Simulation summary

PBE+D3(BJ) gives Si3C [#160] (-4.5% [1-100] uniaxial strain) a density of electronic states g(E) within roughly 0.2 eV on either side of the Fermi level of 0.222 states/eV per atom and a ⟨vF⟩ of 7.831 10⁵ m/s.

WC gives Li6CuAl [P-6m2] a density of electronic states g(E) within roughly 0.2 eV on either side of the Fermi level of 0.385 states/eV per atom.

DFT-PBEsol gives RbMoRuAs2 [#119] (+1.6% [110] uniaxial strain) a density of electronic states g(E) within roughly 0.2 eV on either side of the Fermi level of 0.618 states/eV per atom.

DFT-PBEsol gives Ru2NiGe2Si [#156] (at 12 GPa) a density of electronic states g(E) within roughly 0.2 eV on either side of the Fermi level of 0.946 states/eV per atom.

DFT (LDA) predicts that Hf3Nb3C4 [#156] has a density of electronic states g(E) within roughly 0.2 eV on either side of the Fermi level of 0.627 states/eV per atom.

DFT-PBEsol predicts that osbornite (titanium nitride) (ε_biax = -2% in the (110) plane) has a density of electronic states g(E) within roughly 0.2 eV on either side of the Fermi level of 0.388 states/eV per atom, a ⟨vF⟩ of 7.472 10⁵ m/s, a strain energy of 14.90 meV/atom and an average in-plane normal stress (+ tensile, − compressive) of -13.44 GPa.

DFT (LDA) gives GeHfCSn [#160] a density of electronic states g(E) within roughly 0.2 eV on either side of the Fermi level of 0.380 states/eV per atom.

GFN1-xTB (tight binding) gives a sheet of NbWS2Se2 (+0.8% biaxial strain in its plane) a density of electronic states g(E) within roughly 0.2 eV on either side of the Fermi level of 0.786 states/eV per atom, a strain energy of 1.393 meV/atom and an average in-plane stress σ2D (+ tensile, − compressive) of 0.710 N/m.

DFT-PBE gives MnVC2 [#187] (-1% [0001] uniaxial strain) a density of electronic states g(E) within roughly 0.2 eV on either side of the Fermi level of 0.384 states/eV per atom and a ⟨vF⟩ of 2.366 10⁵ m/s.

WC gives HgBiO2 [#194] a density of electronic states g(E) within roughly 0.2 eV on either side of the Fermi level of 0.583 states/eV per atom.

DFT-r2SCAN gives HfVMnOs [#216] (remark: doubtful) a density of electronic states g(E) within roughly 0.2 eV on either side of the Fermi level of 0.232 states/eV per atom.

DFT-PBE predicts that PtPdSn8 [C222] (+2% uniaxial strain along [100]) has a density of electronic states g(E) within roughly 0.2 eV on either side of the Fermi level of 0.351 states/eV per atom, a strain energy of 2.414 meV/atom and a σ (uniaxial, tension positive) of 1.606 GPa.

DFT-PBEsol predicts that a sheet of ReMoSe4 has a density of electronic states g(E) within roughly 0.2 eV on either side of the Fermi level of 0.472 states/eV per atom.

DFT-PBEsol gives Pt3PdGe2Si2 [#6] a density of electronic states g(E) within roughly 0.2 eV on either side of the Fermi level of 0.240 states/eV per atom.

DFT-PBEsol predicts that Hf4VC5 [#166] has a density of electronic states g(E) within roughly 0.2 eV on either side of the Fermi level of 0.288 states/eV per atom.

optB88-vdW predicts that TiRu [#221] (lattice fixed to that of HfRu) has a density of electronic states g(E) within roughly 0.2 eV on either side of the Fermi level of 0.303 states/eV per atom, a ⟨vF⟩ of 5.757 10⁵ m/s, a shear modulus (VRH average) of 63.53 GPa, an E_Hill of 158.2 GPa, an elastic modulus C11 of 241.2 GPa and an elastic modulus C12 of 34.51 GPa.